Task: estimate the r²SCAN result for Pt4CoNi5 in P4/mmm.
Answer: enthalpy of formation -0.09 eV per atom

Task: estimate the r2SCAN+D3(BJ) result for ZrSeTe in P21/m.
Answer: average volume per atom 28.7 A^3/atom